First-principles data

- Cr2CuSe4 in Fd-3m: DFT-r2SCAN theoretical density 5.75 g/cc, ΔE vs. competing phases -39 meV/atom, E_coh per atom 3.71 eV atom⁻¹, electronic density of states at the Fermi level N(E_F) 0.34 per eV per atom; vs experimental value: density = 5.818 g/cm³ (spinel, ceramic, X-ray density)
- SSn2 in Cmcm: optB86b-vdW theoretical density 4.96 g/cc, ΔE vs. competing phases 258 meV/atom, electronic density of states at the Fermi level N(E_F) 0.31 per eV per atom
- Zr4Pd2O in Fd-3m: DFT-r2SCAN theoretical density 8.07 g/cc, ΔE vs. competing phases 3 meV/atom, E_coh per atom 6.07 eV atom⁻¹, electronic density of states at the Fermi level N(E_F) 0.87 per eV per atom
- AgAlGeO4 in R3c: DFT-r2SCAN theoretical density 3.34 g/cc, ΔE vs. competing phases 97 meV/atom, E_coh per atom 5.03 eV atom⁻¹
- Ag2CdSiS4 in I-42m: DFT-r2SCAN theoretical density 4.52 g/cc, ΔE vs. competing phases 14 meV/atom, E_coh per atom 3.46 eV atom⁻¹
- N8RaSi6 in Imm2: DFT-r2SCAN theoretical density 4.62 g/cc, ΔE vs. competing phases -1 meV/atom, E_coh per atom 5.82 eV atom⁻¹
- CLiMnNa2O7P in P1: r2SCAN+U theoretical density 2.93 g/cc, ΔE vs. competing phases 23 meV/atom
- stannite Cu2SiTe4Zn: DFT-r2SCAN theoretical density 5.71 g/cc, ΔE vs. competing phases 12 meV/atom, E_coh per atom 3.11 eV atom⁻¹; vs experimental value: density = 5.77 g/cm³ (stannite, 300 K, X-ray)
- Co2ZnZr2 in Immm: r2SCAN+rVV10 theoretical density 7.74 g/cc, ΔE vs. competing phases 41 meV/atom, E_coh per atom 5.00 eV atom⁻¹, electronic density of states at the Fermi level N(E_F) 0.58 per eV per atom
- Ni15O24Ti4 in P-3m1: r2SCAN+U theoretical density 5.57 g/cc, ΔE vs. competing phases -4 meV/atom
- BO3SbSr3 in P63/mmc: DFT-r2SCAN theoretical density 4.35 g/cc, ΔE vs. competing phases -56 meV/atom, E_coh per atom 5.42 eV atom⁻¹
- GeSb2Se4 in R3m: r2SCAN+rVV10 theoretical density 5.77 g/cc, ΔE vs. competing phases 45 meV/atom, E_coh per atom 3.14 eV atom⁻¹
- bcc Fe in Im-3m: r2SCAN+rVV10 theoretical density 7.98 g/cc, ΔE vs. competing phases 0 meV/atom, E_coh per atom 4.93 eV atom⁻¹, electronic density of states at the Fermi level N(E_F) 0.72 per eV per atom; vs experimental value: density = 7.86 g/cm³ (α (bcc)), cohesive energy = 4.29 eV per atom (α)
- As6Ba2Cu7O24 in P-1: r2SCAN+U theoretical density 5.13 g/cc, ΔE vs. competing phases -3 meV/atom
- MoSe4TiV in Cm: DFT-r2SCAN theoretical density 6.35 g/cc, ΔE vs. competing phases 42 meV/atom, E_coh per atom 4.58 eV atom⁻¹
- Cd2MgO3 in Cmc21: DFT-r2SCAN theoretical density 5.66 g/cc, ΔE vs. competing phases 85 meV/atom, E_coh per atom 3.80 eV atom⁻¹
- BeCd4Se5 in I-4: r2SCAN+rVV10 theoretical density 5.53 g/cc, ΔE vs. competing phases 15 meV/atom, E_coh per atom 3.02 eV atom⁻¹
- SrMn5Br12 in C2/m: r2SCAN+U+rVV10 theoretical density 4.30 g/cc, ΔE vs. competing phases 28 meV/atom
- BHf3N2 in Cmcm: DFT-r2SCAN theoretical density 13.23 g/cc, ΔE vs. competing phases 48 meV/atom, E_coh per atom 7.34 eV atom⁻¹, electronic density of states at the Fermi level N(E_F) 0.28 per eV per atom
- Gd2W3O12 (gadolinium tungstate) in Pbcn: DFT-r2SCAN theoretical density 4.73 g/cc, ΔE vs. competing phases 32 meV/atom, E_coh per atom 6.69 eV atom⁻¹; vs experimental value: Gd2W3O12 (C2/c): density = 7470 kg/m³
- ordered Ta0.5Nb0.5O2 in C2/m: DFT-r2SCAN theoretical density 6.90 g/cc, ΔE vs. competing phases 58 meV/atom, E_coh per atom 7.11 eV atom⁻¹
- F4La2Se in R-3m: DFT-r2SCAN theoretical density 6.10 g/cc, ΔE vs. competing phases -16 meV/atom, E_coh per atom 6.01 eV atom⁻¹
- Co2Fe9 in C2/m: DFT-r2SCAN theoretical density 8.11 g/cc, ΔE vs. competing phases 19 meV/atom, E_coh per atom 4.76 eV atom⁻¹, electronic density of states at the Fermi level N(E_F) 0.49 per eV per atom
- SrO3 in Aea2: r2SCAN+rVV10 theoretical density 4.03 g/cc, ΔE vs. competing phases 70 meV/atom, E_coh per atom 4.19 eV atom⁻¹
- AsPd4 in P-421c: DFT-r2SCAN theoretical density 10.74 g/cc, ΔE vs. competing phases 11 meV/atom, E_coh per atom 4.15 eV atom⁻¹, electronic density of states at the Fermi level N(E_F) 0.51 per eV per atom
- Fe3Ni13 in P4/mmm: DFT-r2SCAN theoretical density 9.01 g/cc, ΔE vs. competing phases 5 meV/atom, E_coh per atom 4.73 eV atom⁻¹, electronic density of states at the Fermi level N(E_F) 0.74 per eV per atom
- Bi2CaZn in I4/mmm: DFT-r2SCAN theoretical density 7.83 g/cc, ΔE vs. competing phases 52 meV/atom, E_coh per atom 2.48 eV atom⁻¹, electronic density of states at the Fermi level N(E_F) 0.18 per eV per atom
- ordered Mg0.2Zn0.8Se in I-4: r2SCAN+rVV10 theoretical density 4.89 g/cc, ΔE vs. competing phases 13 meV/atom, E_coh per atom 3.15 eV atom⁻¹
- O24ScV15 in P1: r2SCAN+U theoretical density 4.84 g/cc, ΔE vs. competing phases 10 meV/atom
- GeInSe3 in P-31m: r2SCAN+rVV10 theoretical density 5.50 g/cc, ΔE vs. competing phases -41 meV/atom, E_coh per atom 3.48 eV atom⁻¹
- Au3Pd2Y3 in P4/mmm: DFT-r2SCAN theoretical density 10.76 g/cc, E_coh per atom 4.75 eV atom⁻¹, electronic density of states at the Fermi level N(E_F) 0.43 per eV per atom
- O6ScV2 in P21/c: r2SCAN+U theoretical density 4.44 g/cc, ΔE vs. competing phases 50 meV/atom